Calculations on brookite TiO2 (No. 61) (+4.5% shear deformation between [010] and [001]) with B3LYP yield a calculated lowest direct bandgap of 4.223 eV. Measurements on unstrained TiO2 (brookite, Pbca) find a band gap of 3.3 eV.